DFT results

SiSSe (P3m1, #156), 2D sheet, 5 layers thick / r2SCAN+D3(BJ) / cleavage energy: 0.35 J m⁻²
ordered Sn0.5Ge0.5 (F-43m, #216), tin-site antimony, 1 in every 16 substituted / optB88-vdW / density of states N(E) averaged over approximately EF ± 0.4 eV: 0.135 states/eV per atom
GeSb2SeTe3 (R3m, #160), neutral tellurium-on-antimony antisite (site 2 of 2), simulation box of 28 atoms / GGA-PBE / density of states N(E) averaged over approximately EF ± 0.4 eV: 0.383 states/eV per atom
wolframite-type InNbO4(001) slab, slab thickness = 5.1 Å / r²SCAN / specific surface energy: 1.25 J m⁻²
CdI2-type MgBr2, 2D sheet, 2 layers thick / r2SCAN+D3(BJ) / VBM depth below vacuum: 7.71 eV
ScBi2FeO6 (R3, #146), neutral iron-on-bismuth antisite (site 1 of 2), simulation box of 30 atoms / GGA-PBE / average outward breathing displacement of the defect's nearest neighbours: -0.168 Å / max. displacement of host atoms: 0.274 Å
TaNb2N3 (P-6m2, #187), neutral niobium-site vacancy, simulation box of 24 atoms / GGA-PBE / average outward breathing displacement of the defect's nearest neighbours: 0.087 Å / max. displacement of host atoms: 0.118 Å
CsSbF6 (R-3), (11-20) surface, 4.1 Å film / GGA-PBE / mean nearest-neighbor separation: 2.060 Å / vertical distance between the film's topmost and bottommost nuclei: 2.682 Å / shortest nearest-neighbor distance: 1.920 Å
Pd4ZnAl (Pmn21), (100) surface, 6.1 Å film / PET-MAD-S 1.6 (machine-learned potential) / specific surface energy: 1.61 J m⁻²
CsGeBr2Cl(010) slab (Cm, #8), slab thickness = 12.0 Å / rSCAN / EA: 3.08 eV
PbSnSTe(11-20) slab (R3m, #160), slab thickness = 8.6 Å / r²SCAN (remark: doubtful: it includes the strain energy of another functional's geometry) / specific surface energy: 0.20 J m⁻²
ordered Ba0.5Sr0.5O2(100) slab (Pmn2_1, #31), slab thickness = 5.1 Å / HSE06@PBE / theoretical minimum vertical band gap: 3.869 eV
ordered Hf0.75Zr0.25Se2 (P-3m1, #164) / PBE+D3(BJ) / polycrystalline shear modulus in the Voigt-Reuss-Hill approximation: 27.19 GPa / modulus of elasticity (Hill average): 65.53 GPa / elastic tensor component C11: 119.8 GPa / elastic tensor component C12: 23.79 GPa / elastic tensor component C13: 9.15 GPa / elastic tensor component C33: 47.23 GPa
PdNiGe2 (Pmm2) / LDA (remark: doubtful: it includes the strain energy of another functional's geometry) / enthalpy of formation: -0.29 eV/atom
InSc2AlO6 (Cm, #8) / GGA-PBE / me*: 0.42 m_0
L21 MnCo2Si(110) slab, slab thickness = 7.9 Å / GGA-PBEsol / vacuum work function: 4.88 eV